Simulation summary

At the rVV10 level, triclinic C10H6Br2AgI4N2 [P-1] (P = 2 GPa) (remark: doubtful: the average over energy may be far from the value at the Fermi level itself, and can even change the other way) shows an average DOS within approximately ±0.4 eV of the Fermi level of 0.132 states/eV per atom. According to optPBE-vdW, monoclinic Ge5Si7C4 [Pm] (uniaxial strain ∥ [001]: +1%) has an average DOS within approximately ±0.4 eV of the Fermi level of 0.081 states/eV per atom.